Q: What does r2SCAN give for NbAu (space group #129) (remark: the magnetic order is undecided)?
A: The net magnetization is 0.0 μB/atom.

Q: What does r2SCAN give for Y3PdGe3 (space group C2/m)?
A: The net magnetization is 0.0 μB/atom.